First-principles data

At the r²SCAN level, an O atom (bonded to 1 In and 3 Zn; 3.49 Å from the defect) at an O vacancy holding one H (charge -1; as H on metal; the missing O was bonded to 2 In and 2 Zn; nearest metals In at 1.5 Å, In at 2.1 Å, Zn at 2.5 Å, Zn at 2.6 Å and Ga at 3.9 Å) in reduced-density amorphous InGaZnO4 (ρ = 5.24 g cm⁻³) (remark: not checked against measurements; a learned potential made the glass; metals trap two of the electrons, and in HSE06 such forms are almost never as stable as charge +1; without the cell's charged background, about 0.2 eV higher per unit of positive charge; with the core hole its sign may differ) shows an initial-state contribution to the O 1s binding energy shift from the average over O atoms in the defect-free film of 0.49 eV and an initial-state oxygen 1s core-electron binding energy minus that of the same atom without the defect of -0.30 eV.

According to r²SCAN, F on O's site next to a vacancy of O in alpha-quartz SiO2 (P3221) (in its lowest form at each charge) (remark: not checked against measurements) has a relaxation volume (charge state +1, electron reservoir at the VBM) of -12.9 Å3, a relaxation volume for q = +1, EF at the CBM of 2.1 Å3, a dE_f/dε_∥ ((001) biaxial strain, tension positive, charge state +1, EF = E_VBM) of 59 meV/%, a lowest slope of formation energy vs. tensile strain among defect orientations, uniaxial stress along [100], charge +1, Fermi level at the valence band maximum of 0 meV/% and a formation energy change per unit tensile strain under [100] uniaxial stress, highest value over orientations, q = +1, EF at the valence band maximum of 56 meV/%.